Simulation summary

Calculations on the gas-phase dissociative ionization e⁻ + Fe(CO)3(N2) → Fe(CO)2(N2)⁺ + CO + 2 e⁻ with ωB97M-V//ωB97X-D3(BJ) (remark: not checked against measurements; far from the other functionals) yield a reaction threshold energy from thermochemistry at 0 K of 7.56 eV.
Calculations on the gas-phase DEA reaction SnH₃I + e⁻ → SnH₃⁻ + I with CCSD(T)//ωB97X-D3(BJ) (remark: not checked against measurements) yield a reaction threshold energy from thermochemistry at 0 K of 0.84 eV.
Calculations on the gas-phase dissociative ionization e⁻ + Ga(NMe2)2 → Ga(NMe2) + NMe2⁺ + 2 e⁻ with CCSD(T)//ωB97X-D3(BJ) (remark: not checked against measurements; a ground state's spin is unsure; the ion is taken intact, though it has a lower isomer) yield a reaction threshold energy from thermochemistry at 0 K of 10.04 eV.
Calculations on the gas-phase ion-pair formation e⁻ + GeCl2(NCMe) → GeCl2⁻ + MeCN⁺ + e⁻ (NCMe: acetonitrile) with CCSD(T)//ωB97X-D3(BJ) (remark: not checked against measurements) yield a reaction threshold energy from thermochemistry at 0 K of 11.16 eV.
Calculations on the formation of the SbOF⁺/O⁻ ion pair in electron collisions with free SbO₂F molecules with B2GP-PLYP-D3(BJ)//ωB97X-D3(BJ) (remark: not checked against measurements) yield a reaction threshold energy from thermochemistry at 0 K of 11.15 eV.
With CCSD(T)//ωB97X-D3(BJ), we obtain for the gas-phase dissociative electron attachment e⁻ + AsH2Ph → AsHPh + H⁻ (remark: not checked against measurements) a reaction threshold energy from thermochemistry at 0 K of 2.24 eV.
Calculations on the gas-phase dissociative ionization e⁻ + MoO2MeCl → Mo(O)MeCl + O⁺ + 2 e⁻ with B2GP-PLYP-D3(BJ)//ωB97X-D3(BJ) (remark: not checked against measurements) yield a reaction threshold energy from thermochemistry at 0 K of 20.38 eV.
With r2SCAN-D4//ωB97X-D3(BJ), we obtain for the gas-phase dissociative ionization e⁻ + LaCl2(SMe) → LaCl(SMe)⁺ + Cl + 2 e⁻ (remark: not checked against measurements) a reaction threshold energy from thermochemistry at 0 K of 10.82 eV.
Calculations on the dissociation of an isolated SiF₃(NCO) molecule into SiF₂(NCO) and F⁻ upon capture of a free electron with PBE0-D3(BJ)//ωB97X-D3(BJ) (remark: not checked against measurements) yield a reaction threshold energy from thermochemistry at 0 K of 3.51 eV.
With PBE0-D3(BJ)//ωB97X-D3(BJ), we obtain for the gas-phase dissociative electron attachment e⁻ + SiMe(SH) → SiMe⁻ + SH (remark: not checked against measurements) a reaction threshold energy from thermochemistry at 0 K of 2.87 eV.
Calculations on the SiF₃⁺ + OH + 2e⁻ channel in electron ionization of gas-phase SiF₃(OH) with PBE0-D3(BJ)//ωB97X-D3(BJ) (remark: not checked against measurements) yield a reaction threshold energy from thermochemistry at 0 K of 14.94 eV.
Calculations on dissociative ionization of gaseous TeI₄ into TeI₃ + I⁺ + 2 e⁻ by electron impact with PBE0-D3(BJ)//ωB97X-D3(BJ) (remark: not checked against measurements) yield a reaction threshold energy from thermochemistry at 0 K of 11.51 eV.
Calculations on the gas-phase dissociative ionization e⁻ + TiCl3(NH2) → TiCl3⁺ + NH2 + 2 e⁻ with CCSD(T)//ωB97X-D3(BJ) (remark: not checked against measurements; some of this molecule's thresholds have a large triples correction) yield a reaction threshold energy from thermochemistry at 0 K of 12.40 eV.
Calculations on the gas-phase ion-pair formation e⁻ + WF5(OEt) → WF4(OEt)⁺ + F⁻ + e⁻ with r2SCAN-D4//ωB97X-D3(BJ) (remark: not checked against measurements) yield a reaction threshold energy from thermochemistry at 0 K of 9.48 eV.
Calculations on the gas-phase dissociative ionization e⁻ + TaH → Ta⁺ + H + 2 e⁻ with ωB97M-V//ωB97X-D3(BJ) (remark: not checked against measurements; includes a large, rough spin-orbit shift; a ground state's spin is unsure; an atom's spin-orbit lowering may be too small) yield a reaction threshold energy from thermochemistry at 0 K of 10.05 eV.
Calculations on the gas-phase DEA reaction B₂(OH)₄ + e⁻ → HOB(OH)B(O)OH⁻ + H (parent molecule: tetrahydroxydiboron) with r2SCAN-D4//ωB97X-D3(BJ) (remark: not checked against measurements) yield a reaction threshold energy from thermochemistry at 0 K of 1.54 eV.
With B2GP-PLYP-D3(BJ)//ωB97X-D3(BJ), we obtain for the gas-phase dissociative ionization e⁻ + AlCl2(OH) → AlCl2 + OH⁺ + 2 e⁻ (remark: not checked against measurements) a reaction threshold energy from thermochemistry at 0 K of 18.32 eV.
Calculations on the gas-phase ion-pair formation e⁻ + BF3(py) → BF2(py)⁺ + F⁻ + e⁻ (py: pyridine) with PBE0-D3(BJ)//ωB97X-D3(BJ) (remark: not checked against measurements) yield a reaction threshold energy from thermochemistry at 0 K of 8.39 eV.
With B2GP-PLYP-D3(BJ)//ωB97X-D3(BJ), we obtain for the gas-phase ion-pair formation e⁻ + YCl3(SMe2) → YCl2(SMe2)⁺ + Cl⁻ + e⁻ (remark: not checked against measurements) a reaction threshold energy from thermochemistry at 0 K of 7.64 eV.
Calculations on the formation of the H₂O⁺/NbCl₅⁻ ion pair in electron collisions with free NbCl₅(OH₂) molecules with ωB97M-V//ωB97X-D3(BJ) (remark: not checked against measurements) yield a reaction threshold energy from thermochemistry at 0 K of 9.72 eV.
Calculations on H atom elimination upon electron attachment to isolated BH(OH₂) yielding B(OH₂)⁻ as fragments held weakly together with B2GP-PLYP-D3(BJ)//ωB97X-D3(BJ) (remark: not checked against measurements; a structure keeps a stray imaginary mode; the neutral has a lower form) yield a reaction threshold energy from thermochemistry at 0 K of -2.23 eV.
Calculations on the gas-phase dissociative electron attachment e⁻ + tBuCHO → CH3C(CH2)(CH3)CHO + H⁻ (parent molecule: 2,2-dimethylpropanal) with r2SCAN-D4//ωB97X-D3(BJ) (remark: not checked against measurements) yield a reaction threshold energy from thermochemistry at 0 K of 3.38 eV.
Calculations on the gas-phase dissociative ionization e⁻ + WCp(CO)(NO) → WCp(NO)⁺ + CO + 2 e⁻ with PBE0-D3(BJ)//ωB97X-D3(BJ) (remark: not checked against measurements; the double hybrid and the other functionals disagree; a ground state's spin is unsure) yield a reaction threshold energy from thermochemistry at 0 K of 9.10 eV.
With r2SCAN-D4//ωB97X-D3(BJ), we obtain for the gas-phase dissociative electron attachment e⁻ + SiMe2F → SiMe2⁻ + F (remark: not checked against measurements) a reaction threshold energy from thermochemistry at 0 K of 5.12 eV.